Simulation summary

* TlLaS2 (R3m, no. 160): r2SCAN+rVV10 (remark: doubtful: it includes the strain energy of another functional's geometry) formation energy -1.76 eV atom⁻¹
* ordered Zr0.5Ti0.5TaSi (Cm, no. 8): DFT-PBEsol formation energy -0.68 eV atom⁻¹
* Al2GaN2P (I-4m2, no. 119): MS1 formation energy -0.67 eV atom⁻¹
* ZrSe2Br2 (C2/m, no. 12): vdW-DF-C09 formation energy -1.46 eV atom⁻¹
* ZnCd3Mg2O6 (C2, no. 5): hybrid DFT (HSE06) formation energy -1.60 eV atom⁻¹
* ZnAu3 (P63/mmc, no. 194): hybrid DFT (HSE06) formation energy -0.15 eV atom⁻¹
* ordered Al0.25In0.75P0.75As0.25 (Pm, no. 6): DFT-PBEsol formation energy -0.27 eV atom⁻¹
* AgCuBeGeS4 (I-4, no. 82): PET-MAD-S 1.6 (machine-learned potential) formation energy -0.56 eV atom⁻¹
* ordered CaHf0.5Zr0.5O3 (C2/m, no. 12): r2SCAN+D3(BJ) formation energy -3.62 eV atom⁻¹
* ordered Pt2Pd2Mg0.5Cd0.5 (C2/m, no. 12): optPBE-vdW formation energy -0.28 eV atom⁻¹
* Al8Zr3Y (P3m1, no. 156): PET-OMat-S (machine-learned potential) formation energy -0.52 eV atom⁻¹
* NbAlCaSrO6 (F-43m, no. 216): MACE-MPA-0 (machine-learned potential) formation energy -3.08 eV atom⁻¹